Compound, Space group, System, Functional, Remark, Result
hexagonal cobalt, P63/mmc, "unsupported (10-10) film with a thickness of 1.7 nm, made, 16 atomic planes, top and bottom Co-terminated and truncated 0.71 Å above the next plane, [1-210] transport at 300 K", r2SCAN on rescaled PBEsol geometries, not checked against measurements, width-normalized ballistic conductance at ΔEF = -0.2 eV 23.0 G₀/nm; width-normalized ballistic conductance at ΔEF = -0.1 eV 24.1 G₀/nm; width-normalized ballistic conductance at ΔEF = +0.1 eV 25.4 G₀/nm; width-normalized ballistic conductance at ΔEF = +0.2 eV 25.9 G₀/nm
hexagonal tungsten carbide, P-6m2, "unsupported (0001) film with a thickness of 1.28 nm, made, 9 atomic layers, W-terminated on both sides, ordered F adlayer of 6.8 atoms/nm² on the top surface, T = 300 K, transport along [1-100]", PBEsol + non-self-consistent spin-orbit coupling on rescaled r2SCAN geometries, not checked against measurements, "ballistic conductance per unit width 6.40 G₀/nm; ballistic conductance normalised to cross-sectional area 0.390 ×10¹⁵ S/m²; Sharvin conductance per unit area relative to the bulk value 1.31; CRTA conductivity divided by the bulk value at identical τ 1.13; G_bal/G_bal,clean along the same crystal direction 0.909"
cubic hafnium nitride, Fm-3m, "unsupported (100) film with a thickness of 0.45 nm, made, conduction along [011] at 300 K, 2 atomic planes thick", PBEsol on rescaled r2SCAN geometries, not checked against measurements, width-normalized ballistic conductance at ΔEF = -0.2 eV 7.28 G₀/nm; width-normalized ballistic conductance at ΔEF = -0.1 eV 7.73 G₀/nm; width-normalized ballistic conductance at ΔEF = +0.1 eV 7.47 G₀/nm; width-normalized ballistic conductance at ΔEF = +0.2 eV 7.65 G₀/nm
OsAl, Pm-3m, "free-standing 2.33 nm thick (110) film, 11 atomic layers, 300 K, current along [001]", r2SCAN, not checked against measurements, ballistic conductance per unit width 34.8 G₀/nm; ballistic conductance normalised to cross-sectional area 1.16 ×10¹⁵ S/m²; Sharvin conductance per unit area relative to the bulk value 0.920; CRTA conductivity divided by the bulk value at identical τ 0.750
hexagonal rhenium, P63/mmc, "unsupported (10-10) film with a thickness of 0.48 nm, made, 4 atomic planes, top and bottom Re-terminated and truncated 0.80 Å above the next plane, [0001] transport at 300 K", r2SCAN, not checked against measurements, ballistic conductance per unit width 6.97 G₀/nm; ballistic conductance normalised to cross-sectional area 1.13 ×10¹⁵ S/m²; Sharvin conductance per unit area relative to the bulk value 0.748; CRTA conductivity divided by the bulk value at identical τ 0.649
cubic titanium nitride, Fm-3m, "unsupported (100) film with a thickness of 1.06 nm, made, slab of 5 atomic layers, ordered F adlayer (5.6 atoms/nm²) on the top surface, 300 K, transport along [001]", PBEsol on rescaled r2SCAN geometries, not checked against measurements, "ballistic conductance per unit width 13.8 G₀/nm; ballistic conductance normalised to cross-sectional area 1.02 ×10¹⁵ S/m²; Sharvin conductance per unit area relative to the bulk value 0.897; CRTA conductivity divided by the bulk value at identical τ 0.780; G_bal/G_bal,clean along the same crystal direction 0.851"
orthorhombic platinum silicide, Pnma, "unsupported (001) film with a thickness of 1.79 nm, made, [100] transport at 300 K, 24 atomic layers, two Si-terminated surfaces with an as-cut outer Si–Pt interlayer distance of 0.66 Å", PBEsol on rescaled r2SCAN geometries, not checked against measurements, ballistic conductance per unit width 7.93 G₀/nm; ballistic conductance normalised to cross-sectional area 0.346 ×10¹⁵ S/m²; Sharvin conductance per unit area relative to the bulk value 0.768; CRTA conductivity divided by the bulk value at identical τ 0.638
ScAl, Pm-3m, "free-standing 0.51 nm thick (100) film, 3 atomic layers, both faces Al-terminated, 300 K, current along [010]", RPBE on rescaled r2SCAN geometries, not checked against measurements, width-normalized ballistic conductance at ΔEF = -0.2 eV 5.79 G₀/nm; width-normalized ballistic conductance at ΔEF = -0.1 eV 5.15 G₀/nm; width-normalized ballistic conductance at ΔEF = +0.1 eV 3.82 G₀/nm; width-normalized ballistic conductance at ΔEF = +0.2 eV 3.26 G₀/nm